First-principles data

4H-polytype SiC(0001̄) with a single H on each top C atom, after it has adsorbed 6.1 HF per nm² (periodic surface cell, 0.98 nm² in area) was studied in r²SCAN+rVV10 (remark: a rebuilt layer, which a real surface needn't reach; from a provisional projection; on the hexagonally stacked one of this polytype's two terraces), where its mean ICOHP for F-Si pairs where the added F binds to 1 Si equals -8.99 eV and its mean F-Si bond order (ICOBI) for added F bonded to 1 Si equals 0.68.

an amorphous Si₃N₄ model with F and NH, rearranged, after 5.2 HF per square nanometre have adsorbed (periodic surface cell, 1.16 nm² in area) was studied in r²SCAN+rVV10 (remark: a rebuilt layer, which a real surface needn't reach; from a provisional projection; one patch of a glass that a learned potential made), where its mean ICOHP for F-Si pairs where the added F binds to 1 Si equals -8.33 eV and its mean F-Si bond order (ICOBI) for added F bonded to 1 Si equals 0.61.

restructured C54 TiSi₂(001) with 15.3 F nm⁻² adsorbed on the initially bare surface (periodic surface cell, 1.57 nm² in area) was studied in r²SCAN+rVV10 (remark: a rebuilt layer, which a real surface needn't reach; from a provisional projection), where its F–Si ICOHP averaged over added F coordinated to 1 Si and 1 Ti equals -8.00 eV, its mean Si–F bond order ICOBI for added F bonded to 1 Si and 1 Ti equals 0.58, its ⟨ICOHP⟩_F–Ti for added F bonded to 1 Si and 1 Ti equals -1.61 eV and its ICOBI F–Ti bond order averaged over added F with 1 Si and 1 Ti neighbors equals 0.17.